Crystal & Space group & System & Functional & Remark & Result \\
\hline
copper beryllium sulfide (CuBe3S4) & I-42m, tetragonal & (1 0 2) surface plane & DFT-r2SCAN & on (102), O next to Be, H to S & dissociation barrier of adsorbed H2O (r2SCAN) 0.87 eV; transition-state (TS) energy for H2O splitting at the r2SCAN level -0.375 eV; DFT-r2SCAN energy of side-by-side H2O dissociation products -0.44 eV \\
stannite-type Cu2HgSnTe4(0 0 1) slab & - & - & DFT-r2SCAN & on (001), O next to Cu, H to Te & dissociation barrier of adsorbed H2O (r2SCAN) 1.89 eV; r2SCAN H2O(g) dissociative chemisorption barrier 1.53 eV; DFT-r2SCAN energy of side-by-side H2O dissociation products 1.42 eV; transition-state (TS) energy for H2O splitting at the r2SCAN level 1.533 eV \\
Fe3InSn2 & P6/mmm & (0001) surface & DFT-r2SCAN & on the Fe3In side of (0001), next to Fe & dissociation barrier of adsorbed H2O (r2SCAN) 0.65 eV; r2SCAN H2O(g) dissociative chemisorption barrier 0.27 eV; DFT-r2SCAN energy of side-by-side H2O dissociation products -1.69 eV; transition-state (TS) energy for H2O splitting at the r2SCAN level 0.266 eV \\
Ni3Pd4 & C2/m & (112) surface & DFT-r2SCAN & on (112), O next to Ni, H to Pd & dissociation barrier of adsorbed H2O (r2SCAN) 0.93 eV; r2SCAN H2O(g) dissociative chemisorption barrier 0.34 eV; transition-state (TS) energy for H2O splitting at the r2SCAN level 0.341 eV \\
intermetallic HfNbNi6(0001) slab & P-6m2, hexagonal & - & DFT-r2SCAN & on the HfNi3 side of (0001), O next to Hf, H to Hf and Ni & dissociation barrier of adsorbed H2O (r2SCAN) 0.35 eV; transition-state (TS) energy for H2O splitting at the r2SCAN level -0.615 eV \\
CaCu3MnRu3O12(10-11) slab & R-3, rhombohedral & - & DFT-r2SCAN & on the first side of (10−11), O next to Mn, H to Cu and O & dissociation barrier of adsorbed H2O (r2SCAN) 0.04 eV; transition-state (TS) energy for H2O splitting at the r2SCAN level -0.91 eV \\
Sc4Sb3Te(0 1 0) slab & Cmmm, orthorhombic & - & DFT-r2SCAN & on the ScSb side of (010), O next to Sc, H to Sb and Sc & dissociation barrier of adsorbed H2O (r2SCAN) 0.89 eV; r2SCAN H2O(g) dissociative chemisorption barrier 0.04 eV; DFT-r2SCAN energy of side-by-side H2O dissociation products -0.35 eV; transition-state (TS) energy for H2O splitting at the r2SCAN level 0.04 eV \\
intermetallic Ca2Hg7(0001) slab & P-3m1, trigonal & - & DFT-r2SCAN & on (0001), O next to Ca, H to Hg & dissociation barrier of adsorbed H2O (r2SCAN) 1.10 eV; r2SCAN H2O(g) dissociative chemisorption barrier 0.85 eV; DFT-r2SCAN energy of side-by-side H2O dissociation products 0.09 eV; transition-state (TS) energy for H2O splitting at the r2SCAN level 0.854 eV \\